Bi2 Ge1 Mn1 S6 (R3, No. 146), Mn_Bi[0] center (site 2 of 2), 30-atom cell, from the pure elements by PBEsol (remark: not the ground state) → formation enthalpy 0.31 eV
La-Pd-Zn-In compound La2Pd4Zn3In (P-4m2, No. 115), La_i[0] center, 30-atom cell, from the pure elements by PBEsol (remark: doubtful: the cell's symmetry or starting geometry may have kept it from a lower structure) → formation enthalpy 2.59 eV
Cu3 Ge5 K2 O14 (P-1, No. 2), V_O[0] center (site 6 of 7), 48-atom cell, from the pure elements by r2SCAN → formation enthalpy 3.32 eV
sodium tin bromide (Na2SnBr4) (Cmmm, No. 65), V_Br[0] center (4-fold site), 28-atom cell, from the pure elements by r2SCAN → formation enthalpy 2.96 eV
cadmium mercury zinc sulfide (Cd3Hg2Zn3S8) (P3m1, No. 156), V_S[0] center (site 3 of 8), 48-atom cell, from the pure elements by r2SCAN → formation enthalpy 1.58 eV
V-Ni-Ga compound VNiGa (I4mm, No. 107), v_Ni[0] center, 27-atom cell, from the pure elements by BEEF-vdW (remark: doubtful: it includes the strain energy of another functional's geometry) → formation enthalpy 1.36 eV
L12 MnPd3 (Pm-3m, No. 221), V_Mn[0] center, 32-atom cell, Mn-rich by r2SCAN → formation enthalpy 2.72 eV
As3 Ga3 In2 Sb2 (Cm, No. 8), Ga_In[0] center, 30-atom cell, from the pure elements by PBEsol → formation enthalpy -0.20 eV
Ti-Ni compound TiNi7 (Fm-3m, No. 225), V_Ni[0] center (next to 10 Ni and 2 Ti), 32-atom cell, Ti-rich by MACE-MPA-0 (machine-learned potential) → formation enthalpy 1.38 eV
Nb-W compound NbW3 (P42/mmc, No. 131), V_W[0] center (12-fold site), 32-atom cell, Nb-rich by r²SCAN+D3(BJ) → formation enthalpy 4.00 eV
beryllium yttrium chromium sulfide (BeY3CrS7) (P63, No. 173), Cu_i[0] center, 24-atom cell, from the pure elements by rVV10 (remark: not the ground state; doubtful: it includes the strain energy of another functional's geometry) → formation enthalpy 0.92 eV
magnesium copper zinc phosphide (Mg3Cu2Zn2P4) (P-3m1, No. 164), V_P[0] center (7-fold site), 33-atom cell, from the pure elements by r2SCAN → formation enthalpy 2.53 eV
Mg-Cr-Ga compound Mg14CrGa (P-6m2, No. 187), V_Mg[0] center (next to 12 Mg), 32-atom cell, from the pure elements by PBEsol → formation enthalpy 0.79 eV
Ge1 La2 Pt4 Si3 (P-4m2, No. 115), Pt_Si[0] center (5-fold site), 30-atom cell, from the pure elements by r2SCAN → formation enthalpy 1.05 eV
magnesium yttrium zirconium oxide (MgY2ZrO6) (P21/c, No. 14), V_O[0] center (site 2 of 3), 40-atom cell, from the pure elements by PBEsol → formation enthalpy 6.54 eV
Ag2RhCl6 (R-3), neutral Rh-on-Ag antisite, 36-atom cell, from the pure elements by PBEsol (remark: doubtful: it includes the strain energy of another functional's geometry) → formation enthalpy -0.71 eV
huntite-type ErAl3B4O12, V_B[0] center (site 1 of 2), 40-atom cell, from the pure elements by r2SCAN → formation enthalpy 11.67 eV
Sn3Pt2S10 (P-3m1), neutral Sn-on-Pt antisite, 45-atom cell, from the pure elements by vdW-DF (remark: doubtful: it includes the strain energy of another functional's geometry) → formation enthalpy -0.14 eV
Hf4CN3 (P4/mmm), neutral C vacancy, 32-atom cell, from the pure elements by SevenNet-l3i5 (machine-learned potential) → formation enthalpy 1.69 eV
Hf-Zr-Bi compound HfZrBi (I4mm, No. 107), V_Bi[0] center, 27-atom cell, from the pure elements by OFR2 (remark: doubtful: it includes the strain energy of another functional's geometry) → formation enthalpy 3.27 eV
indium aluminum arsenide (In3AlAs4) (Cm, No. 8), V_In[0] center (site 2 of 6), 48-atom cell, from the pure elements by r2SCAN → formation enthalpy 3.87 eV
Ni-Sn compound Ni3Sn7 (Im-3m, No. 229), V_Sn[0] center (7-fold site), 40-atom cell, Sn-rich by optPBE-vdW (remark: doubtful: it includes the strain energy of another functional's geometry) → formation enthalpy -0.55 eV
Ba-Pd-Au compound BaPd2Au4 (I4/mmm, No. 139), V_Ba[0] center, 28-atom cell, from the pure elements by r2SCAN (remark: doubtful: two programs disagree under PBEsol) → formation enthalpy 3.94 eV
Mg-Fe-Ir compound MgFeIr2 (Fm-3m, No. 225), V_Fe[0] center, 32-atom cell, from the pure elements by HSE06 (remark: doubtful: it includes the strain energy of another functional's geometry) → formation enthalpy 4.66 eV
Ca6ZnAl (C2/m), neutral Ca-on-Zn antisite, 32-atom cell, from the pure elements by PET-OMAD-S (machine-learned potential) → formation enthalpy 0.56 eV
Ta-W compound Ta5W2 (R-3m, No. 166), Ta_W[0] center, 28-atom cell, W-rich by OFR2 (remark: doubtful: it includes the strain energy of another functional's geometry) → formation enthalpy 0.33 eV
Pd3Bi2S2 (I213), neutral Pd vacancy, 28-atom cell, from the pure elements by HSE06 (remark: doubtful: it includes the strain energy of another functional's geometry) → formation enthalpy 1.57 eV
Ca-Pt-Cu-Al compound Ca2Pt3CuAl4 (P-4m2, No. 115), V_Al[0] center (site 1 of 3), 30-atom cell, from the pure elements by MACE-MPA-0 (machine-learned potential) → formation enthalpy 2.07 eV
Gd-Au-Cu compound GdAuCu4 (F-43m, No. 216), C_i[0] center, 24-atom cell, from the pure elements by HSE06 (remark: doubtful: it includes the strain energy of another functional's geometry) → formation enthalpy 3.30 eV
As1 Hg2 K2 Sb1 (P3m1, No. 156), As_Sb[0] center, 24-atom cell, from the pure elements by r2SCAN (remark: doubtful) → formation enthalpy -0.08 eV
zirconium boride (Zr3B4) (Immm, No. 71), H_i[0] center, 35-atom cell, B-rich by PBEsol → formation enthalpy -0.81 eV
rubidium magnesium cadmium fluoride (Rb2MgCdF6) (Fm-3m, No. 225), V_Rb[0] center, 30-atom cell, from the pure elements by SevenNet-0 (machine-learned potential) → formation enthalpy 5.22 eV